When the (11-20) surface of MgZnSe2 in R3m (12.2 Å film) is calculated with HSE06, the computed band-gap energy is 3.18 eV. We ran PBE+D3(BJ) on a sheet of As2Te3 in C2/m (1 layer) and found that its computed band-gap energy is 0.67 eV. Measurements on bulk As2Te3 (monoclinic, C2/m) find a band gap of 1.0 eV (0 K).